{"formula": "InGaZnO4 with an amorphous structure", "case": "O atom (bonded to 2 In, 1 Ga and 1 Zn; 2.79 Å from the defect) at an O vacancy (charge 0; the missing O was bonded to 1 In and 2 Zn; nearest metals Zn at 1.9 Å, In at 1.9 Å, Zn at 2.3 Å, Ga at 2.8 Å and Ga at 3.0 Å)", "xc": "HSE06 on r2SCAN geometries", "remark": "such values missed their lab check; a learned potential made the glass", "¹⁷O NMR quadrupolar coupling parameter C_Q [MHz]": -1.80}
{"formula": "In2O3 with an amorphous structure", "case": "O atom (bonded to 4 In at 2.12 to 2.40 Å), defect-free, melt-quenched sample 1", "xc": "r2SCAN with semicore states", "remark": "such values missed their lab check; a learned potential made the glass; the sign means little, as η is near 1", "¹⁷O NMR quadrupolar coupling parameter C_Q [MHz]": 1.94}
{"formula": "a-In–Ga–Zn–O with cation ratio In:Ga:Zn = 2:1:1", "case": "O atom (bonded to 2 In and 1 Ga at 1.80 to 2.16 Å), defect-free, melt-quenched sample 5", "xc": "r2SCAN meta-GGA", "remark": "such values missed their lab check; a learned potential made the glass", "¹⁷O NMR quadrupolar coupling parameter C_Q [MHz]": -3.57, "EFG asymmetry parameter η": 0.86}